First-principles data

According to DFT-r2SCAN, Ca6Ga2NF in Fm-3m, No. 225 has an electronic DOS at the Fermi energy of 0.66 per eV per atom.

According to DFT-r2SCAN, Hf3CrAl3Ge2 in P-62m, No. 189 has an electric field gradient Vzz at Ge of -4.25 ×10²¹ V/m², a (Vxx − Vyy)/Vzz at the Ge site of 0.00, a magnitude of CQ(Ge) of 20.1 MHz and a highest zero-field quadrupole resonance frequency of the Ge nuclei of 3.36 MHz.

According to DFT-r2SCAN, SrNiGa in P4/nmm, No. 129 has a distance between the nearest nickel and gallium atoms of 2.42 Å and a distance between the nearest strontium and nickel atoms of 3.13 Å.

According to r²SCAN+rVV10, C24H20BNa in I-42m, No. 121 has an average electron effective mass of 3.10 m0.

According to DFT-HSE06, Rb2CuVSe4 in Fddd, No. 70 has a theoretical E_gap of 2.0 eV.

At the DFT-r2SCAN level, MgHfPt4Si2 in Amm2, No. 38 shows an optical reflectivity R at 450 nm of 46 %, an optical reflectivity R at 550 nm of 45 %, an optical reflectivity R at 633 nm of 50 % and an optical reflectivity R at 650 nm of 50 %.

According to DFT-r2SCAN, LaCeVN4 in Cmcm has a Ce 4f electron count per atom (filled states) of 1.0, a normalized first moment of the occupied Ce 4f projected density of states about EF of -1.27 eV, a V 3d electron count per atom (filled states) of 3.1, a normalized first moment of the occupied V 3d projected density of states about EF of -3.79 eV, a N 2p electron count per atom (filled states) of 3.9 and a normalized first moment of the occupied N 2p projected density of states about EF of -2.69 eV.

According to DFT-HSE06, Cs3CePm2S6 in C2/m, No. 12 (remark: 4f levels left out) has a theoretical E_gap of 2.8 eV.